DFT results

We ran LDA on HfGeZr2S8 [P-42m] and found that its computed widest DOS gap near the Fermi level E_F is 0.614 eV and its computed energy of the lowest unoccupied state relative to the highest occupied state is 0.614 eV.
We ran GGA-PBEsol on a Ge-for-Al substitution in InAlO₃ [R3c, rhombohedral] (1/8 substitution) and found that its computed widest DOS gap near the Fermi level E_F is 2.115 eV and its computed energy of the lowest unoccupied state relative to the highest occupied state is 0.000 eV.
When S substituting for N (site 2 of 4) in Si2GeN4 [P21/m] (1 in 16) is calculated with PBE+D3, the computed widest DOS gap near the Fermi level E_F is 2.865 eV and the computed energy of the lowest unoccupied state relative to the highest occupied state is 0.000 eV.
We ran HSEsol on a neutral O vacancy (next to 1 Mg and 3 Zn) in ordered Mg₀.₅Zn₀.₅O [P3m1, trigonal] (36-atom supercell) and found that its computed widest DOS gap near the Fermi level E_F is 3.099 eV and its computed energy of the lowest unoccupied state relative to the highest occupied state is 3.099 eV. As measured, Mg0.5Zn0.5O (alloy) has a band gap of 4.5 eV (film, metastable solid solution).
When Sn2GeSiO8 [C2] is calculated with GGA-PBEsol, the computed widest DOS gap near the Fermi level E_F is 2.632 eV and the computed energy of the lowest unoccupied state relative to the highest occupied state is 2.632 eV.
We ran HSE06@PBE on a Hf-for-La substitution in pyrochlore-type lanthanum zirconium oxide (1/8 substitution) and found that its computed widest DOS gap near the Fermi level E_F is 3.490 eV, its computed energy of the lowest unoccupied state relative to the highest occupied state is 1.358 eV, its total spin moment m_s of the cell is 1 Bohr magnetons and its highest spin moment of any atom is 0.110 Bohr magnetons.
When Cs₂YAgF₆ [Fm-3m, cubic] is calculated with HSE06@PBE, the computed widest DOS gap near the Fermi level E_F is 5.316 eV and the computed energy of the lowest unoccupied state relative to the highest occupied state is 5.316 eV.
We ran HSE03 on an As-for-S substitution (site 1 of 2) in 4H-zinc(II) sulfide (1/16 substitution) and found that its computed widest DOS gap near the Fermi level E_F is 2.435 eV and its computed energy of the lowest unoccupied state relative to the highest occupied state is 0.000 eV. When undoped ZnS (4H, P63mc) is measured, the band gap is 3.85 eV.
When a C-for-N substitution (site 1 of 2) in β-trisilicon tetranitride [P6₃/m, hexagonal] (1/16 substitution) is calculated with AM05 (remark: doubtful: the moment doesn't fit the electron count, so bands are partly filled on this k-mesh), the computed widest DOS gap near the Fermi level E_F is 2.942 eV and the computed energy of the lowest unoccupied state relative to the highest occupied state is 0.000 eV. Measurements on undoped Si3N4 (amorphous) find a band gap of 5.0 eV (298 K).
We ran GGA-PBE on BaNCSCl [P2₁/m, monoclinic] and found that its computed widest DOS gap near the Fermi level E_F is 3.993 eV and its computed energy of the lowest unoccupied state relative to the highest occupied state is 3.993 eV.
We ran PBEsol+D3 on In₃P₂As [P3m1, trigonal] and found that its computed widest DOS gap near the Fermi level E_F is 0.327 eV and its computed energy of the lowest unoccupied state relative to the highest occupied state is 0.327 eV.
We ran r²SCAN on Mg₉Te₈S [Cm, monoclinic] (two dopants in close proximity) and found that its computed widest DOS gap near the Fermi level E_F is 2.884 eV and its computed energy of the lowest unoccupied state relative to the highest occupied state is 2.884 eV.